Calculated properties

PBEsol ΔSCF on r2SCAN+rVV10 geometries predicts that a Sn atom (in C2H7OSn; bonded to O and 2 C, and to O of the surface) of the adsorbed product of the step O-SnMe3* + H2O → O-SnMe2(OH)* + CH4 (earlier: SnMe4 binds at O-H and loses Me as CH4) on InGaZnO4 (amorphous, 6.9 surface OH per nm²) (θ = 0.86 nm⁻²) (remark: its lab check passed, but had no case like this; one small patch, and a learned potential made the glass; the surface is metastable, as it has a lower form; its calibration, in a metal, may not carry over; the product may have lower forms) has a core-level Sn 3d5/2 binding energy (from the vacuum level of the adsorbate-free surface, calibrated to one measured line) of 491.59 eV.
DFT (PBEsol) gives the band of the bend of OH bonded to two Al and Zn (the 3rd highest in wavenumber of 3 such; 2 modes per cell) at the reacting site after the step O-SiMe3* + ZnEt2 → O-ZnEt* + SiMe3Et (earlier: SiMe3(NMe2) binds at O-H and loses NMe2 as HNMe2) on (0001)-oriented α-Al2O3 with a hydroxylated surface (15.3 bridging OH sites/nm²) (cell covering 1.4 square nanometres) (remark: not checked against measurements; another conformer than in r2SCAN+rVV10; the product may have lower forms; rough, from few k-points) an infrared intensity (per cell, summed over both in-plane directions) of 480 km/mol.
r2SCAN on HSE06 geometries predicts that the Sc_Ga–v_N center in gallium nitride (GaN) (charge -1, spin 1, about Cs symmetry, nucleus: N with 4 Ga at 1.94 to 2.00 Å, 3.14 Å from the atom with the most spin) (remark: the ground state is unsure) has a quadrupole coupling eQVzz/h of ¹⁴N of 0.36 MHz and a net spin on the atom (in its Voronoi cell) of 0.088 electrons.
DD-r2SCAN predicts that the Ga_Si–N_O center in α-quartz silica (P3221) (ground-state configuration in each charge state) (remark: the supercell may bias an open shell's anisotropy; not checked against measurements) has a slope of the formation energy with tensile biaxial strain in the (001) plane (charge -1, Fermi level at the valence band top) of -63 meV/%, a slope of the formation energy with tensile strain under uniaxial stress along [100] (charge -1, Fermi level at the valence band top, minimum over orientations) of -47 meV/% and a slope of the formation energy with tensile strain under uniaxial stress along [100] (charge -1, Fermi level at the valence band top, maximum over orientations) of -7 meV/%.
r2SCAN+rVV10//rev-vdW-DF2 predicts that MoBr4 adsorbed on Si-terminated tetragonal MoSi2(112) precovered with 16.9 Si per nm² (1.24 nm² cell) (remark: the same calculation in rev-vdW-DF2 missed its lab check on clean surfaces; the surface itself rearranges; the layer rearranges into a lower form than its reference; an adsorbed state may be short-lived; the layer has a lower arrangement that the search missed) has an adsorption energy (negative if bound) of -3.18 eV.
RPBE gives diffusion of the pair of substitutional As and a vacancy on Si sites along the coincidence interface of tetragonal MoSi2(110) with Ti-terminated TiN(111) (4:9 supercell match, relative rotation 0.1°, with the strain (0.9% and 0.6%) applied to TiN) (remark: the same calculation in r2SCAN missed its lab check; an idealized interface) a migration barrier (along [-111]) of 2.26 eV, a migration barrier (in the plane, perpendicular to [-111]) of 2.26 eV, a migration barrier in the easiest direction minus the bulk's of 1.44 eV and a migration barrier in the easiest direction minus the bulk's, plus the segregation energy of 0.29 eV.
HISS predicts that O-deficient site (V_O) with added S close to the a-SiO2/a-InGaZnO4 interface (0.3 Å deep in a-SiO2, measured from interface 1) (remark: one site in one model; includes a wider rearrangement of the stack; its depth differs with its charge; the same calculation in HSE06 missed its lab check) has a transition level above valence band of amorphous InGaZnO4 (+2/0) of 2.16 eV.
DFT (r2SCAN) predicts that Al on Sc's site next to a vacancy of Sc in cubic Sc2O3 (Ia-3) (in the lowest form on its migration path) (remark: a rival form or path lies close; the pair may not be bound; not checked against measurements) has a lowest principal value of the elastic dipole (positive if it expands the crystal) (charge -3, Fermi level at the valence band top) of 0.1 eV, a middle principal value of the elastic dipole (positive if it expands the crystal) (charge -3, Fermi level at the valence band top) of 1.3 eV and a highest principal value of the elastic dipole (positive if it expands the crystal) (charge -3, Fermi level at the valence band top) of 6.2 eV.